HgBeS2 in Cm | r²SCAN | hole effective mass along b: 0.26 mₑ | hole eff. mass (13° from ab-plane normal): 1.1 mₑ | hole band mass in a direction inclined at 13° to [100]: 9.0 mₑ
Zn2Co3O8 in P-1 | r²SCAN+U | pressure derivative of the band gap: -6.9 meV/GPa | calculated volumetric deformation potential of the energy gap: 1.13 eV | calculated volume deformation potential of the minimum direct band gap: 0.89 eV | logarithmic volume derivative of the magnetic moment: 0.84 | bulk modulus: 164 GPa
Sr3Ir4Zn2 in #12 | r²SCAN | calculated band gap including spin-orbit coupling: 0.00 eV
MgPd6Pt2 in #136 | r²SCAN | reflectivity at 450 nm: 63 % | reflectivity at 550 nm: 68 % | reflectivity at 633 nm: 71 % | reflectivity at 650 nm: 72 %
BaSrCa2In2 in #164 | r²SCAN (remark: metallic, and in good metals electrons carry most of the heat) | ratio of bulk to shear moduli (K/G): 1.61 | compressional wave velocity: 3.01 km s⁻¹ | speed of sound (transverse waves): 1.75 km s⁻¹ | vm: 1.95 km s⁻¹ | TD: 173 K | minimal lattice thermal conductivity (k_min): 0.33 W/m·K
Cs8CmO6 in #2 | r²SCAN+rVV10 | electron mass 21° off the [1−1−1] direction: 4.4 mₑ | electron mass 15° off the [101] direction: 13 mₑ | electron effective mass at 8° from the normal to the ac plane: 14 mₑ
Li5CmO5 in #12 | r²SCAN | calculated band gap including spin-orbit coupling: 0.00 eV
CsMn2P6O18 in #2 | r²SCAN+U | mean net atomic charge of Cs from Bader analysis: 0.94 e | mean net atomic charge of Mn from Bader analysis: 1.81 e | mean net atomic charge of P from Bader analysis: 3.88 e | mean net atomic charge of O from Bader analysis: -1.55 e
CeAc2NiO6 in #12 | r²SCAN+U | n(Ac 6d) per atom summed over filled states: 1.1 | VBM-referenced center of mass of the occupied Ac 6d partial DOS: -2.91 eV | n(Ac 5f) per atom summed over filled states: 0.4 | VBM-referenced center of mass of the occupied Ac 5f partial DOS: -2.43 eV | n(O 2p) per atom summed over filled states: 4.7 | VBM-referenced center of mass of the occupied O 2p partial DOS: -2.42 eV
Sr2AgMoO6 in #14 | r²SCAN | splitting between the top valence band and the next same-spin band: 0.00 eV
BaPdTlPb in #36 | r²SCAN | atomic volume: 28.7 Å^3/atom
BaCuAgAs2 in #119 | r²SCAN | product of resistivity and electron mean free path along the least favourable axis: 37.2 ×10⁻¹⁶ Ω m²
Hf4GaAlN2 in #187 | r²SCAN | bulk elastic modulus: 169 GPa
VCoPdPt in #119 | r²SCAN | average Bader volume per V atom: 9.6 Å^3 | average Bader volume per Co atom: 11.5 Å^3 | average Bader volume per Pd atom: 15.4 Å^3 | average Bader volume per Pt atom: 18.4 Å^3
Fe2PaWO8 in #119 | r²SCAN+U | electron effective mass for density of states calculations: 6.1 mₑ | effective conduction band density of states (300 K): 3.8e+20 cm⁻³ | E(next same-spin CB) − E(lowest CB): 0.34 eV | effective mass of a hole (m*h): 38 mₑ | valence-band density-of-states effective mass: 21 mₑ | NV (300 K): 2.3e+21 cm⁻³
La2NiRhZn4 in #38 | r²SCAN | average interband ε₂ between 800 and 2500 nm: 31
Y4SbTe7 in P-4m2 | r²SCAN+rVV10 | nearest-neighbour Sb–Te distance: 3.10 Å | nearest-neighbour spacing d(Te–Te): 3.10 Å | nearest-neighbour Y–Te distance: 3.17 Å
Nb2Co2GaSb in #122 | r²SCAN | conduction-band effective mass: 0.61 mₑ
Y2MnFeO6 in P21/c | r²SCAN+U | hole effective mass along b: 0.66 mₑ | hole effective mass along a: 0.74 mₑ | out-of-plane hole effective mass (⊥ ab): 42 mₑ
Rb2PaOCl5 in #107 | HSE | calculated minimum vertical gap between the valence and conduction bands: 5.19 eV | calculated band gap including spin-orbit coupling: 4.92 eV | calculated lowest direct bandgap including spin-orbit interaction: 4.94 eV
SeF in #1 | r²SCAN+rVV10 shifted to the HSE06 gap | calculated absorption edge offset above Eg: 0.08 eV | direct optical absorption onset E_onset at 10 μm⁻¹: 3.11 eV | absorption coefficient at 589 nm from direct transitions: 0.00 per μm | η_max of an ideal 0.5 μm thick solar cell (direct transitions only): 9.2 %
C16H10BrFO in #2 | r²SCAN+rVV10 | atomic volume: 10.3 Å^3/atom
At2Cl in #5 | r²SCAN+rVV10 | hole effective mass at 2 degrees from the crystallographic c direction: 1.4 mₑ | hole effective mass along b: 1.5 mₑ | mh* (2° from a*): 11 mₑ
potassium silver nitrate in #14 | r²SCAN shifted to the HSE06 gap | direct optical absorption onset E_onset at 1 μm⁻¹: 4.40 eV | calculated absorption edge offset above Eg: 0.15 eV | direct optical absorption onset E_onset at 10 μm⁻¹: 4.71 eV | absorption coefficient at 589 nm from direct transitions: 0.00 per μm | η_max of an ideal 0.5 μm thick solar cell (direct transitions only): 0.0 %